Computed values

Compound; Case; Theory; HOMO energy [eV]; LUMO energy (may be a diffuse state) [eV]; Continuum solvation energy [kJ/mol]; Dipole moment (about the center of mass) [D]
[MoO₃(C₆H₅O)(OH)]2− in water; "trigonal bipyramidal, singlet, ligand bound by 1 phenolic O; ligand, in any protonation state: phenolate"; ωB97M-V/SMD//B3LYP-D4 with no outer waters; -7.846; 0.830; -834.0; 9.03
[Ru(CH₂N₅)(H₂O)₅]⁺ in aqueous solution; "octahedral, singlet, ligand bound by 1 ring N; ligand, in any protonation state: 5-aminotetrazolate"; ωB97M-V/SMD//B3LYP-D4 with no outer waters; -7.837; 0.496; -356.9; 10.75